W(110), with half a layer of O in threefold hollows (2×1), C atom (in C3H9Si; bonded to 3 H and Si; one of 3 alike) of reacted SiMe3Cl (split into C3H9Si (on O) and Cl (on W)), coverage 0.88 per nm²; r²SCAN on r²SCAN+rVV10 geometries (remark: other products may be lower); Bader charge of C (ground state) -0.78 e; Bader charge of C (with the core hole, counting its charge) -1.45 e; adsorbate's gain of Bader electrons with the core hole (which overstates the charge transfer) 0.25; range of the initial-state C 1s shifts over the like atoms (highest less lowest) 0.12 eV
hydroxylated monoclinic HfO2(-111), with 2.3 terminal OH and 2.3 bridging OH per nm², C atom (bonded to 3 H and F) of intact adsorbed CH3F, coverage 0.76 per nm²; r²SCAN on r²SCAN+rVV10 geometries (remark: less sure, as electrons probably drifted into a level that the hole pulls down); Bader charge of C (with the core hole, counting its charge) -0.52 e; adsorbate's gain of Bader electrons with the core hole (which overstates the charge transfer) 0.16
bare wurtzite ZnO(10-10), C atom (in C5H7O2; bonded to O and 2 C; one of 2 alike) of reacted acetylacetone (enol) (split into C5H7O2 (on Zn) and H (on O)), coverage 0.75 per nm²; r²SCAN on r²SCAN+rVV10 geometries (remark: other products may be lower); Bader charge of C (ground state) 0.78 e
bare (0001)-oriented β-Si3N4 surface, C atom (bonded to H and 2 C; C-C 1.36 to 1.45 Å; 3.0 Å above the adsorbate-free surface's top heavy atom; one of 2 alike) of adsorbed MgCp2 (with a ligand detached from its metal), 0.67 nm⁻² coverage; r²SCAN on r²SCAN+rVV10 geometries (remark: the surface is metastable, as it has a lower form; partly dissociated, with a bond stretched by over 18%; at best metastable, as a reacted form is lower); Bader charge of C (ground state) -0.13 e; Bader charge of C (with the core hole, counting its charge) -1.22 e; adsorbate's gain of Bader electrons with the core hole (which overstates the charge transfer) 0.21; range of the initial-state C 1s shifts over the like atoms (highest less lowest) 0.17 eV
Al2O3(0001) (α phase, hydroxylated, terminal OH: 5.1 nm⁻², bridging OH: 5.1 nm⁻²), C atom (bonded to 3 H and C; 1.8 Å above the adsorbate-free surface's top heavy atom) of intact adsorbed acetylacetone (enol), 0.73 nm⁻² coverage; r²SCAN on r²SCAN+rVV10 geometries (remark: a bond of the surface opens); Bader charge of C (ground state) -0.02 e; Bader charge of C (with the core hole, counting its charge) -1.14 e; adsorbate's gain of Bader electrons with the core hole (which overstates the charge transfer) 0.10
hydroxylated (-111) surface of monoclinic ZrO2 with 4.5 bridging OH groups per nm², C atom (bonded to 3 H and In; 3.5 Å above the adsorbate-free surface's top heavy atom) of intact adsorbed InMe3, 0.75 nm⁻² coverage; r²SCAN on r²SCAN+rVV10 geometries (remark: a bond of the surface opens); Bader charge of C (ground state) -0.39 e; Bader charge of C (with the core hole, counting its charge) -1.20 e; adsorbate's gain of Bader electrons with the core hole (which overstates the charge transfer) 0.13
α-cristobalite SiO2(101) surface with 4.9 single silanol groups per nm², C atom (in a molecule with no bond to the surface; bonded to 3 H and C; one of 3 alike) of intact adsorbed tBuNH2, 0.61 nm⁻² coverage; r²SCAN on r²SCAN+rVV10 geometries; Bader charge of C (ground state) 0.02 e; Bader charge of C (with the core hole, counting its charge) -1.08 e; adsorbate's gain of Bader electrons with the core hole (which overstates the charge transfer) 0.06; range of the initial-state C 1s shifts over the like atoms (highest less lowest) 0.18 eV
4H-SiC (space group P63mc), Be on Si's site next to Sc on Si's site, 4H polytype, charge -1, on the Si site with 4 C at 1.88 to 1.89 Å; DFT (r2SCAN) (remark: HSE06 may give another structure); Bader charge of C (one atom 1.4 Å from the defect's centre) -2.17 e; Bader charge of C (mean over 2 atoms 2.4 Å from the defect's centre) -2.76 e; Bader charge of C (mean over 2 atoms 2.6 Å from the defect's centre) -2.61 e; Bader charge of Si (one atom 2.6 Å from the defect's centre) 2.75 e; Bader charge of Si (mean over 2 atoms 2.7 Å from the defect's centre) 2.71 e; Bader charge of C (one atom 3.2 Å from the defect's centre) -2.24 e